Relaxed structures from a DFT study of an O vacancy near the interface of amorphous SiO2 on β-Ga2O3(-201)

They can include metastable forms and reference structures, such as a clean host or a free molecule. Learned potentials proposed many of the starting structures, and made any amorphous part.

A periodic cell (Ga60O155Si33, charge +1, net moment 1 μB), relaxed in HSE06:
248
Lattice="10.5862 0 0 0.3246 10.5813 0 0 0 27.0751" pbc="T T T"
Ga 4.157 6.811 0.346
Ga 8.001 0.555 0.36
Ga 10.229 2.935 0.665
Ga 1.759 4.77 0.716
O 9.748 1.148 0.847
O 3.514 5.164 0.887
O 9.029 6.607 1.038
O 8.027 9.342 0.996
O 5.884 7.187 1.101
O 2.04 0.345 1.21
O 1.387 3.051 1.156
O 10.845 8.918 1.211
O 6.897 1.559 1.384
O 6.258 4.354 1.447
O 3.086 7.999 1.367
Ga 6.339 8.898 1.422
O 4.068 2.355 1.484
O 5.076 10.128 1.493
O 9.015 3.897 1.601
O 0.844 6.007 1.702
Ga 9.24 8.444 2.136
Ga 0.175 0.114 2.248
Ga 4.506 4.031 2.244
Ga 7.425 3.112 2.27
Ga 6.531 5.924 2.317
Ga 5.267 1.201 2.355
Ga 2.438 2.086 2.425
Ga 1.585 7.519 2.442
Ga 3.509 9.613 2.444
Ga 9.686 5.493 2.551
O 9.565 10.036 3.209
O 0.78 1.523 3.326
O 1.733 9.284 3.322
O 2.95 3.652 3.421
O 5.064 5.596 3.414
O 10.001 7.302 3.417
O 3.484 0.726 3.472
O 5.771 2.815 3.457
O 7.935 5.534 3.46
O 6.398 0.008 3.573
O 8.53 2.221 3.618
O 4.585 8.48 3.641
O 10.7 4.375 3.717
O 2.365 6.494 3.791
Ga 8.057 0.539 4.168
Ga 10.203 2.681 4.208
Ga 1.824 4.801 4.261
Ga 4.081 6.83 4.309
Ga 6.181 9.035 4.352
Ga 1.528 9.415 5.24
Ga 3.395 0.932 5.333
Ga 5.58 3.075 5.277
Ga 7.737 5.271 5.317
Ga 9.898 7.342 5.3
O 5.094 1.388 5.849
O 7.283 3.567 5.803
O 1.012 7.754 5.818
O 3.214 9.819 5.825
O 9.446 5.653 5.861
O 0.037 0.035 6.005
O 7.884 0.713 6.027
O 6.537 6.447 6.03
O 8.682 8.527 5.99
O 2.242 2.139 6.09
O 10.075 2.81 6.064
O 4.424 4.251 6.088
O 1.659 4.908 6.106
O 3.833 7.024 6.123
O 5.968 9.192 6.144
Ga 0.675 1.563 7.093
Ga 8.28 2.47 7.059
Ga 2.874 3.669 7.136
Ga 10.483 4.552 7.113
Ga 5.021 5.794 7.137
Ga 2.056 6.668 7.092
Ga 7.166 7.94 7.146
Ga 9.364 10.054 7.05
Ga 6.059 0.374 7.161
Ga 4.202 8.812 7.162
O 9.471 1.23 8.084
O 6.746 1.905 8.131
O 8.918 3.965 8.134
O 3.25 5.415 8.128
O 0.504 6.094 8.106
O 5.416 7.554 8.118
O 2.64 8.211 8.094
O 7.592 9.696 8.093
O 4.81 10.38 8.126
O 1.077 3.319 8.158
O 10.392 8.949 8.231
O 1.68 0.487 8.317
O 6.091 4.721 8.311
O 8.236 6.815 8.28
O 3.907 2.615 8.38
Ga 9.919 7.286 8.841
Ga 7.761 5.155 8.921
Ga 1.481 9.399 8.87
Ga 3.34 0.962 8.997
Ga 5.58 3.076 8.98
Ga 9.34 1.338 9.941
Ga 0.94 3.426 10.046
Ga 3.115 5.521 9.994
Ga 5.258 7.663 9.992
Ga 7.422 9.816 9.976
O 6.989 8.082 10.392
O 9.151 10.241 10.389
O 4.814 5.953 10.468
O 0.408 1.768 10.57
O 2.622 3.87 10.611
O 9.812 7.306 10.686
O 4.171 8.915 10.691
O 1.3 9.413 10.696
O 5.966 0.369 10.819
O 3.125 1.148 10.802
O 5.626 3.244 10.826
O 7.661 5.204 10.784
O 2.015 6.768 10.766
O 10.348 4.578 10.929
O 8.31 2.287 11.267
Ga 7.963 7.04 11.619
Ga 10.21 9.174 11.616
Ga 0.484 6.183 11.698
Ga 5.722 4.918 11.826
Ga 2.682 8.368 11.752
Ga 1.473 0.705 11.921
Ga 6.41 1.84 11.978
Ga 3.518 2.803 12.039
Ga 8.761 4.14 11.989
Ga 4.648 10.453 11.965
O 8.623 8.661 12.447
O 10.362 0.176 12.635
O 6.349 6.485 12.62
O 2.922 10.004 12.687
O 4.746 1.591 12.778
O 4.175 4.423 12.84
O 0.68 7.866 12.834
Ga 9.109 1.415 12.943
O 1.904 2.312 12.936
O 8.956 5.957 12.947
O 1.41 5.157 13.015
O 3.641 7.279 13.007
O 6.961 3.7 13.173
O 5.686 9.373 13.178
O 7.466 0.746 13.339
O 9.676 3.108 13.345
Ga 7.461 9.516 13.54
Ga 3.077 5.69 13.612
Ga 5.37 7.641 13.728
Ga 0.826 3.549 13.751
Si 8.401 6.581 14.422
Si 0.544 7.892 14.469
O 7.373 7.853 14.518
Si 6.974 3.879 14.832
O 9.762 7.236 15.042
O 0.852 9.389 14.952
O 1.647 6.862 15.056
O 7.787 5.261 15.161
O 4.82 7.258 15.415
O 7.641 2.56 15.516
O 5.49 3.996 15.506
O 0.741 4.199 15.457
O 9.261 0.423 15.618
O 3.134 5.172 15.659
Si 1.495 5.507 15.961
Si 0.486 10.461 16.099
O 1.153 1.158 16.292
Si 8.105 1.291 16.396
O 3.237 2.813 16.431
Si 4.177 4.118 16.421
Si 4.854 8.05 16.776
O 3.901 9.385 16.849
O 6.867 0.374 16.903
O 6.381 8.507 17.141
Si 2.123 2.02 17.294
O 0.938 5.955 17.378
O 0.509 9.582 17.441
O 8.916 1.761 17.7
O 4.484 4.604 17.941
O 4.263 7.167 18.019
Si 6.748 9.814 18.003
O 3.028 1.074 18.209
O 8.111 4.174 18.201
O 1.305 2.968 18.327
Si 3.809 10.13 18.295
O 9.15 6.448 18.739
Si 4.876 5.928 18.833
O 6.477 6.14 18.834
Si 10.769 6.293 18.771
O 5.362 10.149 18.828
Si 8.47 2.755 18.868
Si 0.994 9.233 18.941
O 7.987 9.544 19.021
Si 7.906 5.487 19.124
O 2.58 9.476 19.152
O 0.762 7.684 19.296
O 7.106 2.216 19.561
Si 0.643 3.468 19.726
O 0.563 5.079 19.749
O 10.542 10.116 19.837
O 9.737 2.853 19.861
Si 8.997 9.808 20.264
O 4.321 5.91 20.358
O 7.9 4.994 20.665
Si 6.95 1.576 21.045
O 1.448 3.072 21.048
O 8.081 0.444 21.129
O 5.473 0.956 21.242
O 9.115 8.56 21.295
O 3.319 10.337 21.722
Si 7.306 4.359 22.032
Si 4.403 5.602 21.965
O 7.335 2.744 22.089
Si 4.156 0.848 22.166
O 5.747 4.738 22.198
O 3.539 2.314 22.286
Si 2.335 3.363 22.359
O 3.037 4.817 22.368
O 0.917 8.818 22.515
Si 9.863 8.651 22.73
Si 2.185 9.811 22.809
O 4.529 6.872 22.979
O 8.277 4.914 23.192
O 1.199 0.596 23.331
O 9.404 7.324 23.539
O 9.299 9.973 23.499
O 4.649 0.465 23.656
O 1.416 3.129 23.707
O 3.095 9.212 24
Si 8.318 6.243 24.102
O 6.806 6.739 24.209
Si 0.891 1.751 24.385
Si 5.275 7.183 24.412
Si 4.42 9.917 24.643
O 9.897 1.596 24.728
O 5.502 8.757 24.775
Si 8.996 0.225 24.872
O 8.742 5.851 25.6
O 7.667 0.66 25.656
O 4.439 6.593 25.656
O 1.616 1.487 25.831
O 9.928 9.703 25.931
O 3.747 0.002 26.083
O 0.301 7.236 26.282
O 1.844 9.416 26.279
Si 2.254 0.232 26.645
Si 0.434 8.793 26.636
O 10.704 4.652 26.738
Si 9.825 6.077 26.743

A periodic cell (Ga60O155Si33), relaxed in HSE06:
248
Lattice="10.5862 0 0 0.3246 10.5813 0 0 0 27.0751" pbc="T T T"
Ga 4.17 6.844 0.349
Ga 7.981 0.532 0.374
Ga 10.245 2.904 0.673
Ga 1.768 4.769 0.71
O 9.759 1.119 0.846
O 3.524 5.173 0.851
O 9.011 6.555 1.033
O 8.034 9.345 0.973
O 1.412 3.036 1.127
O 5.88 7.178 1.057
O 2.059 0.327 1.22
O 10.812 8.894 1.242
O 6.917 1.572 1.404
O 6.264 4.374 1.437
O 3.076 8.003 1.387
O 4.091 2.347 1.492
O 9.035 3.872 1.596
O 5.144 10.076 1.563
O 0.847 5.995 1.703
Ga 6.431 8.806 1.72
Ga 4.52 4.04 2.233
Ga 9.166 8.485 2.205
Ga 0.168 0.104 2.273
Ga 7.424 3.142 2.273
Ga 6.531 5.957 2.304
Ga 5.289 1.181 2.364
Ga 2.451 2.087 2.421
Ga 1.554 7.537 2.43
Ga 9.681 5.487 2.533
Ga 3.538 9.61 2.457
O 9.538 10.072 3.246
O 0.768 1.544 3.313
O 1.698 9.307 3.327
O 2.944 3.677 3.396
O 7.931 5.472 3.447
O 5.05 5.635 3.398
O 9.992 7.301 3.415
O 3.449 0.749 3.482
O 5.763 2.872 3.458
O 8.517 2.264 3.645
O 6.314 0.152 3.71
O 10.693 4.39 3.726
O 2.332 6.52 3.799
O 4.487 8.556 3.751
Ga 8.015 0.588 4.173
Ga 10.202 2.693 4.205
Ga 1.822 4.817 4.246
Ga 6.265 8.971 4.232
Ga 4.057 6.866 4.285
Ga 1.534 9.416 5.231
Ga 3.407 0.928 5.327
Ga 5.585 3.078 5.271
Ga 7.751 5.247 5.296
Ga 9.915 7.328 5.291
O 7.282 3.56 5.834
O 1.017 7.761 5.837
O 5.075 1.422 5.899
O 9.449 5.649 5.871
O 3.192 9.844 5.872
O 0.049 0.033 6.016
O 7.896 0.717 6.05
O 6.559 6.416 6.037
O 8.72 8.514 6.008
O 2.249 2.139 6.094
O 10.084 2.81 6.069
O 4.429 4.249 6.091
O 1.665 4.907 6.102
O 3.838 7.013 6.121
O 6.008 9.166 6.078
Ga 9.383 10.045 7.041
Ga 6.084 0.35 7.113
Ga 0.69 1.557 7.086
Ga 8.288 2.462 7.066
Ga 2.885 3.663 7.125
Ga 10.493 4.546 7.105
Ga 5.036 5.785 7.116
Ga 2.071 6.666 7.086
Ga 7.178 7.935 7.103
Ga 4.23 8.799 7.113
O 9.489 1.227 8.087
O 8.931 3.959 8.148
O 3.256 5.407 8.126
O 0.515 6.089 8.11
O 5.433 7.548 8.1
O 2.67 8.2 8.101
O 7.605 9.684 8.083
O 4.843 10.356 8.115
O 6.764 1.882 8.151
O 1.085 3.317 8.16
O 1.688 0.49 8.333
O 6.088 4.717 8.323
O 8.235 6.821 8.288
O 10.403 8.955 8.251
O 3.908 2.614 8.392
Ga 9.924 7.284 8.824
Ga 7.764 5.154 8.904
Ga 1.506 9.389 8.857
Ga 3.368 0.942 8.974
Ga 5.592 3.059 8.965
Ga 9.346 1.333 9.928
Ga 7.42 9.818 9.949
Ga 0.947 3.42 10.035
Ga 3.122 5.517 9.979
Ga 5.262 7.668 9.959
O 6.984 8.091 10.404
O 9.142 10.246 10.404
O 4.813 5.965 10.47
O 0.405 1.77 10.584
O 2.622 3.874 10.617
O 9.816 7.302 10.679
O 4.18 8.911 10.689
O 1.31 9.409 10.691
O 5.973 0.361 10.822
O 3.139 1.139 10.789
O 5.625 3.237 10.822
O 7.661 5.2 10.778
O 2.027 6.761 10.771
O 10.356 4.572 10.931
O 8.313 2.286 11.26
Ga 7.969 7.035 11.604
Ga 10.215 9.168 11.601
Ga 0.49 6.18 11.686
Ga 2.691 8.364 11.743
Ga 5.73 4.919 11.802
Ga 1.482 0.695 11.904
Ga 6.413 1.838 11.973
Ga 3.53 2.792 12.014
Ga 8.767 4.136 11.978
Ga 4.656 10.447 11.953
O 8.64 8.644 12.454
O 10.372 0.165 12.633
O 6.36 6.471 12.626
O 2.931 9.998 12.683
O 4.751 1.584 12.777
O 4.189 4.412 12.83
O 0.684 7.855 12.83
Ga 9.116 1.408 12.91
O 1.918 2.303 12.928
O 8.956 5.946 12.941
O 1.41 5.155 13.015
O 3.644 7.278 13.011
O 6.966 3.683 13.171
O 5.69 9.369 13.179
O 7.478 0.741 13.335
O 9.68 3.099 13.338
Ga 7.467 9.511 13.522
Ga 3.086 5.676 13.58
Ga 0.833 3.537 13.732
Ga 5.378 7.634 13.72
Si 8.396 6.572 14.41
O 7.375 7.849 14.517
Si 0.54 7.88 14.46
Si 6.974 3.866 14.824
O 0.845 9.379 14.946
O 9.76 7.22 15.036
O 1.645 6.86 15.059
O 7.781 5.253 15.155
O 0.745 4.184 15.444
O 4.83 7.253 15.412
O 7.64 2.551 15.52
O 5.488 3.975 15.501
O 9.253 0.404 15.63
O 3.136 5.16 15.644
Si 1.497 5.494 15.943
Si 0.481 10.446 16.094
O 1.145 1.145 16.295
Si 8.096 1.278 16.395
O 3.226 2.805 16.439
Si 4.172 4.106 16.409
Si 4.858 8.044 16.772
O 3.91 9.382 16.845
O 6.854 0.364 16.903
O 6.382 8.496 17.155
Si 2.111 2.008 17.297
O 0.941 5.93 17.368
O 0.514 9.562 17.433
O 8.893 1.742 17.71
O 4.482 4.595 17.928
O 4.255 7.16 18.01
Si 6.747 9.808 18.011
O 3.017 1.061 18.212
O 8.074 4.151 18.191
O 1.286 2.945 18.335
Si 3.808 10.119 18.294
O 9.141 6.425 18.707
Si 4.87 5.919 18.82
O 6.47 6.137 18.823
Si 10.761 6.274 18.75
O 5.359 10.145 18.833
Si 8.435 2.738 18.871
Si 0.997 9.212 18.933
O 7.987 9.544 19.029
Si 7.894 5.473 19.108
O 2.583 9.452 19.144
O 0.753 7.663 19.282
O 7.075 2.198 19.573
Si 0.614 3.455 19.727
O 0.543 5.066 19.738
O 10.553 10.1 19.828
O 9.705 2.848 19.856
O 4.312 5.895 20.34
Si 9.009 9.804 20.267
O 7.896 4.982 20.647
O 8.122 0.458 21.121
Si 6.958 1.557 21.065
O 1.394 3.072 21.064
O 5.512 0.882 21.303
O 9.117 8.562 21.302
O 3.342 10.286 21.726
Si 4.401 5.588 21.948
Si 7.307 4.355 22.023
O 3.545 2.305 22.145
O 7.339 2.739 22.091
Si 4.149 0.829 22.169
O 5.745 4.722 22.173
Si 2.341 3.341 22.336
O 3.038 4.797 22.347
O 0.915 8.797 22.519
Si 9.858 8.655 22.747
Si 2.189 9.785 22.813
O 4.527 6.861 22.947
O 8.283 4.919 23.168
O 1.208 0.59 23.286
O 9.377 7.332 23.545
O 9.312 9.989 23.502
O 4.54 0.55 23.71
O 1.483 3.092 23.715
O 3.08 9.201 24.021
Si 8.308 6.232 24.108
O 6.784 6.69 24.215
Si 0.942 1.715 24.388
Si 5.269 7.203 24.382
O 5.547 8.791 24.607
Si 4.416 9.909 24.647
O 9.951 1.582 24.742
Si 9.019 0.229 24.89
O 8.746 5.814 25.587
O 4.4 6.697 25.631
O 7.697 0.697 25.656
O 1.695 1.421 25.805
O 9.929 9.684 25.925
O 4.099 10.469 26.132
O 0.275 7.221 26.29
O 1.826 9.379 26.308
Si 2.277 0.169 26.669
O 10.712 4.634 26.73
Si 9.814 6.046 26.75
Si 0.407 8.771 26.669

A periodic cell (Ga60O155Si33), relaxed in HSE06:
248
Lattice="10.5862 0 0 0.3246 10.5813 0 0 0 27.0751" pbc="T T T"
Ga 8.039 0.554 0.417
Ga 4.096 6.849 0.351
Ga 10.27 2.892 0.681
Ga 1.731 4.794 0.722
O 3.493 5.184 0.846
O 9.788 1.11 0.871
O 8.86 6.371 1.007
O 5.867 7.223 0.993
O 1.434 3.047 1.124
O 8.052 9.381 1.092
O 2.084 0.324 1.219
Ga 6.327 8.939 1.153
O 10.847 8.919 1.324
O 6.94 1.592 1.421
O 6.274 4.379 1.39
O 3.063 8.031 1.394
O 4.106 2.384 1.502
O 5.115 10.162 1.498
O 9.076 3.826 1.638
O 0.807 6.025 1.708
Ga 4.526 4.083 2.231
Ga 6.607 5.969 2.195
Ga 0.143 0.052 2.302
Ga 7.44 3.175 2.269
Ga 5.303 1.235 2.378
Ga 2.457 2.1 2.413
Ga 1.435 7.625 2.404
Ga 9.669 5.52 2.521
Ga 3.543 9.625 2.459
Ga 8.634 8.61 2.856
O 0.766 1.549 3.296
O 5.084 5.699 3.298
O 2.95 3.708 3.394
O 7.926 5.477 3.44
O 1.736 9.345 3.369
O 9.522 10.172 3.389
O 3.485 0.762 3.47
O 5.781 2.917 3.463
O 9.956 7.359 3.454
O 4.669 8.546 3.631
O 6.326 0.186 3.686
O 8.508 2.361 3.7
O 10.705 4.438 3.733
O 2.341 6.587 3.75
Ga 7.98 0.72 4.237
Ga 10.233 2.73 4.192
Ga 1.839 4.882 4.221
Ga 4.081 6.909 4.22
Ga 6.374 9.004 4.222
Ga 3.441 0.943 5.319
Ga 5.605 3.102 5.278
Ga 7.767 5.254 5.287
Ga 9.958 7.313 5.335
Ga 1.557 9.434 5.258
O 3.245 9.842 5.833
O 5.107 1.44 5.895
O 7.292 3.583 5.867
O 9.46 5.643 5.889
O 1.054 7.771 5.852
O 6.592 6.439 6.028
O 8.771 8.522 6.046
O 0.078 0.043 6.051
O 7.898 0.749 6.095
O 2.28 2.145 6.092
O 10.11 2.822 6.071
O 4.449 4.277 6.077
O 1.692 4.931 6.089
O 3.875 7.038 6.072
O 6.052 9.189 6.069
Ga 6.108 0.373 7.132
Ga 0.715 1.576 7.089
Ga 8.307 2.486 7.095
Ga 2.908 3.682 7.107
Ga 10.519 4.553 7.106
Ga 5.064 5.812 7.092
Ga 2.106 6.677 7.079
Ga 7.209 7.954 7.105
Ga 4.267 8.813 7.094
Ga 9.411 10.061 7.067
O 9.51 1.243 8.1
O 3.285 5.432 8.112
O 0.541 6.102 8.106
O 5.456 7.566 8.088
O 2.705 8.218 8.086
O 7.627 9.7 8.097
O 4.863 10.374 8.108
O 6.78 1.904 8.177
O 1.113 3.332 8.156
O 8.96 3.972 8.168
O 1.717 0.502 8.332
O 6.105 4.742 8.319
O 8.257 6.836 8.296
O 10.433 8.967 8.271
O 3.927 2.636 8.383
Ga 9.95 7.293 8.83
Ga 7.782 5.17 8.905
Ga 1.542 9.399 8.86
Ga 3.392 0.964 8.97
Ga 5.604 3.089 8.97
Ga 9.362 1.346 9.939
Ga 5.278 7.683 9.95
Ga 0.966 3.433 10.032
Ga 3.139 5.535 9.967
Ga 7.438 9.831 9.962
O 6.998 8.102 10.408
O 9.16 10.258 10.416
O 4.828 5.982 10.466
O 0.426 1.783 10.584
O 2.64 3.893 10.611
O 9.833 7.31 10.684
O 4.197 8.925 10.684
O 1.331 9.421 10.695
O 5.989 0.375 10.832
O 3.16 1.156 10.786
O 5.629 3.254 10.826
O 7.674 5.209 10.78
O 2.043 6.776 10.763
O 10.374 4.582 10.932
O 8.326 2.298 11.264
Ga 7.984 7.043 11.605
Ga 10.233 9.176 11.607
Ga 0.511 6.189 11.682
Ga 2.711 8.378 11.74
Ga 5.738 4.935 11.802
Ga 1.5 0.708 11.903
Ga 6.426 1.856 11.982
Ga 3.548 2.808 12.011
Ga 8.783 4.145 11.977
Ga 4.675 10.463 11.954
O 8.656 8.651 12.459
O 10.39 0.177 12.635
O 6.372 6.482 12.628
O 2.95 10.013 12.682
O 4.764 1.598 12.782
O 4.2 4.429 12.832
O 0.694 7.859 12.832
Ga 9.129 1.415 12.915
O 1.934 2.317 12.923
O 8.96 5.948 12.945
O 1.424 5.167 13.016
O 3.654 7.29 13.009
O 6.968 3.682 13.174
O 5.703 9.379 13.183
O 7.491 0.747 13.338
O 9.691 3.107 13.339
Ga 7.481 9.517 13.524
Ga 3.097 5.69 13.587
Ga 0.844 3.546 13.727
Ga 5.388 7.644 13.72
Si 8.397 6.571 14.412
Si 0.542 7.879 14.462
O 7.382 7.854 14.521
Si 6.969 3.865 14.826
O 0.841 9.378 14.948
O 9.764 7.214 15.039
O 1.651 6.864 15.065
O 7.775 5.253 15.157
O 0.744 4.187 15.44
O 4.828 7.249 15.406
O 7.634 2.548 15.521
O 5.483 3.97 15.507
O 9.238 0.396 15.625
O 3.135 5.158 15.647
Si 1.496 5.495 15.944
Si 0.466 10.444 16.094
O 1.129 1.144 16.293
Si 8.082 1.269 16.391
O 3.213 2.799 16.44
Si 4.164 4.097 16.41
Si 4.843 8.037 16.767
O 3.893 9.373 16.84
O 6.838 0.356 16.899
O 6.365 8.489 17.157
Si 2.095 2.004 17.297
O 0.935 5.926 17.369
O 0.49 9.563 17.435
O 8.879 1.726 17.709
O 4.466 4.583 17.932
O 4.233 7.149 18
Si 6.728 9.803 18.009
O 2.996 1.051 18.21
O 8.037 4.13 18.175
O 1.269 2.939 18.336
Si 3.787 10.11 18.289
Si 10.743 6.263 18.746
O 9.121 6.4 18.693
Si 4.847 5.912 18.817
O 6.447 6.134 18.815
O 5.338 10.139 18.829
Si 8.41 2.724 18.864
Si 0.973 9.206 18.933
O 7.966 9.54 19.032
Si 7.867 5.455 19.089
O 2.56 9.44 19.138
O 0.721 7.657 19.279
O 7.053 2.172 19.566
Si 0.591 3.447 19.726
O 0.527 5.059 19.737
O 9.679 2.847 19.849
O 10.53 10.09 19.834
O 4.284 5.893 20.337
Si 8.985 9.795 20.273
O 7.86 4.955 20.625
O 8.096 0.444 21.133
Si 6.926 1.537 21.06
O 1.363 3.056 21.065
O 5.479 0.863 21.297
O 9.084 8.557 21.313
O 3.304 10.273 21.717
Si 4.369 5.571 21.942
Si 7.272 4.334 22.001
O 3.515 2.288 22.149
O 7.3 2.721 22.083
Si 4.115 0.811 22.162
O 5.71 4.703 22.158
Si 2.308 3.322 22.34
O 3.006 4.78 22.343
O 0.881 8.781 22.51
Si 9.828 8.638 22.757
Si 2.156 9.763 22.806
O 4.504 6.837 22.95
O 8.252 4.903 23.134
O 1.185 0.564 23.3
O 9.35 7.306 23.536
O 9.291 9.956 23.547
O 4.506 0.517 23.701
O 1.449 3.067 23.716
O 3.056 9.153 23.996
Si 8.287 6.2 24.09
O 6.763 6.664 24.225
Si 0.921 1.69 24.403
Si 5.248 7.175 24.382
O 5.53 8.767 24.618
Si 4.379 9.871 24.628
O 9.934 1.544 24.778
Si 8.99 0.199 24.936
O 8.741 5.745 25.544
O 4.375 6.691 25.639
O 7.667 0.684 25.701
O 1.698 1.406 25.807
O 9.854 9.671 26.01
O 4.061 10.401 26.121
O 1.749 9.373 26.294
O 10.766 7.221 26.367
Si 2.243 0.134 26.67
O 10.702 4.615 26.731
Si 9.744 5.997 26.761
Si 0.345 8.768 26.768
